Simulation summary

| Compound | System | Method | Remark | Log10 of the uptake rate on Ru(0001) over that on HfO2 (150 °C) | Log10 of the uptake rate on Ru(0001) over that on HfO2 (250 °C) | Log10 of the uptake rate on Ru(0001) over that on HfO2 (350 °C) |
|---|---|---|---|---|---|---|
| clean Ru(0001) vs. amorphous HfO$_2$ with 6.7 OH/nm² | initial uptake of (cyclopentadienyl)tris(dimethylamido)hafnium after the inhibitor N,N-dimethylaniline (100 Pa; a full layer wherever it stays), under 10 Pa of precursor | transition-state theory on optB88-vdW//r2SCAN+rVV10 (no better than guessing on published processes) | r2SCAN+rVV10 missed its lab check on sticking probabilities; first steps on ideal surfaces, not a film's selectivity; one patch of a glass that a learned potential made; this approach missed its lab check on selectivity; uptake on Ru(0001) may be too high | -16.1 | -15.1 | -14.4 |